Calculated properties

Rb$_4$RuH$_6$ (R-3c); r²SCAN shifted to the HSE06 gap; refractive index for 589 nm light polarised normal to the c axis: 1.95; refractive index along the c axis at 589 nm: 1.94
KGdMnSe3 (Cmcm); r²SCAN+rVV10 shifted to the HSE06 gap; refractive index along the a axis at 589 nm: 2.52; n$_b$(589 nm): 2.29; refractive index along the c axis at 589 nm: 2.55
CdVO3 (Pnma); r²SCAN+U shifted to the HSE06 gap; refractive index along the a axis at 589 nm: 2.08; n$_b$(589 nm): 2.05; refractive index along the c axis at 589 nm: 2.21
C$_{16}$H$_{15}$FO$_4$ (P-1); r²SCAN+rVV10 shifted to the HSE06 gap; refractive index n at 52° from [100] (λ = 589 nm): 1.58; refractive index (589 nm, 35° from c): 1.80; n(589 nm) at 38° from the b axis: 2.10
TlRuBrCl6 (P1); r²SCAN+rVV10 shifted to the HSE06 gap; refractive index at 589 nm nearly normal to the ac plane: 2.05; refractive index (589 nm, 31° from c): 2.11; refractive index n at 8° from [100] (λ = 589 nm): 2.74
CuCo$_2$Cl$_6$ (C2/c); r²SCAN+U+rVV10 shifted to the HSE06 gap; n$_b$(589 nm): 1.89; refractive index (589 nm, 7° from c): 1.95; refractive index at 589 nm for light polarized almost perpendicular to the bc plane: 2.16
Cs$_4$TeS (P4/mmm); r²SCAN+rVV10 shifted to the HSE06 gap; refractive index for 589 nm light polarised normal to the c axis: 2.00; refractive index along the c axis at 589 nm: 2.02
SrMoN$_3$ (P1); r²SCAN shifted to the HSE06 gap; refractive index (589 nm, 47° from c): 3.01; n(589 nm) at 29° from the b axis: 2.83; refractive index n at 13° from [100] (λ = 589 nm): 3.49
AgGaTeSe (I2$_1$2$_1$2$_1$); r²SCAN+rVV10 shifted to the HSE06 gap; refractive index along the a axis at 589 nm: 3.25; n$_b$(589 nm): 3.29; refractive index along the c axis at 589 nm: 3.20
K$_2$HgGeCl$_6$ (R3); r²SCAN+rVV10 shifted to the HSE06 gap; refractive index for 589 nm light polarised normal to the c axis: 2.39; refractive index along the c axis at 589 nm: 2.35
LiMg$_6$ScO$_8$ (P4/mmm); r²SCAN shifted to the HSE06 gap; refractive index for 589 nm light polarised normal to the c axis: 1.76; refractive index along the c axis at 589 nm: 1.75
TiOSCl$_6$ (P-1); r²SCAN+U+rVV10 shifted to the HSE06 gap; n(589 nm) at 33° from the b axis: 1.90; refractive index (589 nm, 29° from c): 2.09; refractive index (589 nm, 61° from c): 2.13